Calculations on a Sb-on-Se substitution (site 1 of 2) in rhombohedral ordered Sn₀.₂Ge₀.₈Se₀.₄Te₀.₆ (space group #160) (1 in 8) with r²SCAN+SOC (remark: doubtful: it includes the strain energy of another functional's geometry) yield a substitution energy of 0.7 eV.
Calculations on an In-on-Al substitution (next to 4 As) in orthorhombic ordered Ga₀.₂₅Al₀.₇₅P₀.₂₅As₀.₇₅ (space group #38) (1 in 18) with r²SCAN yield a substitution energy of 0.7 eV.
With HSE, we obtain for a Pd-on-Ca substitution in brownmillerite-type Ca₂Al₂O₅ (1 in 8) a substitution energy of 6.7 eV.
With BLYP, we obtain for a Mn-on-Pb substitution in trigonal Ti₆Pb₂O (space group #164) (1 in 6) (remark: doubtful: it includes the strain energy of another functional's geometry) a substitution energy of 0.3 eV.
With PET-MAD-S 1.6 (machine-learned potential), we obtain for a Sn-on-Al substitution (9-fold site) in orthorhombic PdAl₃ (space group #62) (1 in 24) a substitution energy of 0.7 eV.
Calculations on a Br-on-Te substitution (3-fold site) in rhombohedral Mo₃Te₄ (space group #148) (1 in 16) with GGA-PBEsol yield a substitution energy of -0.7 eV.
With GGA-PBEsol, we obtain for a Na-on-Ti substitution in geikielite (MgTiO₃) (1 in 8) a substitution energy of 11.2 eV.
Calculations on a P-on-N substitution in tetragonal YZr₄N₄ (space group #87) (1 in 16) with GGA-PBEsol yield a substitution energy of 2.5 eV.